{"compound": "CaMg₂Te₃", "space_group": "Immm, orthorhombic", "method": "PBEsol", "conduction-band effective mass [m_0]": 0.35}